First-principles data

Calculations on trigonal Ba4B2O6BrCl (P3m1) with PBEsol yield an average high-frequency dielectric constant of 3.280, a mean long-wavelength refractive index of 1.811 and a refractive index difference ne − no of -0.055.
With r2SCAN, we obtain for K3CuAg2C6 (C2/m) an average high-frequency dielectric constant of 3.427 and a mean long-wavelength refractive index of 1.851.
With LDA, we obtain for tetragonal Mg5SSe4 (I4/mmm) (+0.75% (001) biaxial strain) an average high-frequency dielectric constant of 6.522, a mean long-wavelength refractive index of 2.554 and a refractive index difference ne − no of -0.012.
With AM05, we obtain for hexagonal Ca3BBiO3 (P63/mmc) an average high-frequency dielectric constant of 6.152, a mean long-wavelength refractive index of 2.480 and a refractive index difference ne − no of -0.170.
Calculations on Ba2TaNbO7 (Cm) with PBEsol yield an average high-frequency dielectric constant of 3.281 and a mean long-wavelength refractive index of 1.811.
With PBEsol, we obtain for tetragonal cesium tin chloride (I4/mcm) (remark: doubtful) an average high-frequency dielectric constant of 5.361 and a mean long-wavelength refractive index of 2.315.
Calculations on monoclinic RbKAuAs (P21/m) (-1.5% (010) biaxial strain) with PBEsol (remark: doubtful) yield an average high-frequency dielectric constant of 7.217 and a mean long-wavelength refractive index of 2.687.
Calculations on rhombohedral Sc2PbTiO6 (R3) (+3.6% (0001) biaxial strain) with SOGGA yield an average high-frequency dielectric constant of 6.279, a mean long-wavelength refractive index of 2.506 and a refractive index difference ne − no of -0.136.
With PBEsol, we obtain for InGa2AlP4 (I-4) an average high-frequency dielectric constant of 10.15 and a mean long-wavelength refractive index of 3.186.
With PBEsol, we obtain for Ra2LuBiO6 (C2/m) (on the lattice of Ra2LaBiO6) (remark: doubtful) an average high-frequency dielectric constant of 5.727 and a mean long-wavelength refractive index of 2.393.
Calculations on rhombohedral ScZn2SbO6 (R3) with r2SCAN yield an average high-frequency dielectric constant of 4.224, a mean long-wavelength refractive index of 2.055 and a refractive index difference ne − no of -0.032.
With PBEsol, we obtain for ScAsO4 (Pbcn) an average high-frequency dielectric constant of 4.663 and a mean long-wavelength refractive index of 2.159.
With AK13, we obtain for tetragonal zirconium germanate (I-4m2) an average high-frequency dielectric constant of 3.974, a mean long-wavelength refractive index of 1.994 and a refractive index difference ne − no of 0.024.
Calculations on monoclinic Na2CuGaF6 (C2/m) (constrained to the Ag2CuGaF6 lattice) with PBEsol yield an average high-frequency dielectric constant of 2.292 and a mean long-wavelength refractive index of 1.514.
With r²SCAN+D4, we obtain for AuS2Cl (C2221) (remark: doubtful) an average high-frequency dielectric constant of 7.216 and a mean long-wavelength refractive index of 2.686.
With PBEsol, we obtain for triclinic HgZn4TeS4 (P1) (remark: doubtful) an average high-frequency dielectric constant of 7.560 and a mean long-wavelength refractive index of 2.750.
Calculations on Cs4KCuO2Te (P4/mmm) with PBEsol (remark: doubtful) yield an average high-frequency dielectric constant of 3.786 and a mean long-wavelength refractive index of 1.946.
With r2SCAN, we obtain for rhombohedral Cs5CuSbAs (R3m) an average high-frequency dielectric constant of 6.350 and a mean long-wavelength refractive index of 2.520.
Calculations on cubic BaSrZnMoO6 (F-43m) with EV93 yield an average high-frequency dielectric constant of 5.030, a mean long-wavelength refractive index of 2.243 and a refractive index difference ne − no of 0.000.
With PBEsol, we obtain for tetragonal Hg2SiS4 (I-4) an average high-frequency dielectric constant of 7.767 and a mean long-wavelength refractive index of 2.787.
Calculations on tetragonal Al4NP2As (P-4m2) with PBEsol (remark: doubtful) yield an average high-frequency dielectric constant of 9.366 and a mean long-wavelength refractive index of 3.061.
With AK13, we obtain for RbMgCl3 (Pm-3m) (+1% biaxial strain in the (110) plane) an average high-frequency dielectric constant of 2.366 and a mean long-wavelength refractive index of 1.538.
Calculations on NbFeP (F-43m) with PBEsol (remark: doubtful) yield an average high-frequency dielectric constant of 22.00, a lattice thermal conductivity (κxx + κyy + κzz)/3 at room temperature of 31.72 W m⁻¹ K⁻¹, an average κL at room temperature (isotopically pure) of 32.13 W m⁻¹ K⁻¹ and a mean long-wavelength refractive index of 4.691.
Calculations on hawleyite (cadmium sulfide) (under uniaxial strain of +0.8% in the [111] direction) with LDA (remark: doubtful) yield an average high-frequency dielectric constant of 6.627 and a mean long-wavelength refractive index of 2.574. As measured, unstrained CdS (hawleyite, F-43m) has a refractive index of 2.5 (at 589 nm). As measured, unstrained CdS (zincblende, F-43m) has an electronic permittivity of 5.27.
With PBEsol, we obtain for monoclinic CuAlW2O8 (C2/c) (remark: doubtful) an average high-frequency dielectric constant of 8.696 and a mean long-wavelength refractive index of 2.949.
Calculations on tetragonal calcium tungstate (I41/a) with PBEsol yield an average high-frequency dielectric constant of 3.930, a mean long-wavelength refractive index of 1.982 and a refractive index difference ne − no of 0.021. Experiment gives CaWO4 (I41/a) an electronic permittivity of 3.4 (in the basal plane), a refractive index of 1.918 (scheelite, at 589 nm) and a size of the birefringence of 0.016 (scheelite, single crystal, at 589 nm).
Calculations on cubic K2NaIrH6 (Fm-3m) with PBEsol yield an average high-frequency dielectric constant of 3.536, a mean long-wavelength refractive index of 1.880 and a refractive index difference ne − no of 0.000.
Calculations on tetragonal sodium sulfate (I-42m) with AM05 yield an average high-frequency dielectric constant of 1.960, a mean long-wavelength refractive index of 1.400 and a refractive index difference ne − no of 0.002. In experiments on Na2SO4 (orthorhombic, Fddd), the refractive index is 1.484. In experiments on Na2SO4 (thenardite, Fddd), the size of the birefringence is 0.013.
Calculations on rhombohedral RbNaSn2Cl6 (R3) (constrained to the KNaSn2Cl6 lattice) with SG4 (remark: doubtful) yield an average high-frequency dielectric constant of 3.305, a mean long-wavelength refractive index of 1.818 and a refractive index difference ne − no of -0.022.
Calculations on tetragonal Ba4AsTe2I (I4/mmm) with PBEsol (remark: doubtful) yield an average high-frequency dielectric constant of 7.130 and a mean long-wavelength refractive index of 2.670.
Calculations on chalcopyrite MgSnP2 (under uniaxial strain of +2.4% in the [110] direction) with PBEsol (remark: doubtful) yield an average high-frequency dielectric constant of 9.500 and a mean long-wavelength refractive index of 3.082.
With PBEsol, we obtain for monoclinic Sb2Ge2O7 (C2/m) (under 12 GPa pressure) (remark: doubtful) an average high-frequency dielectric constant of 5.853 and a mean long-wavelength refractive index of 2.419.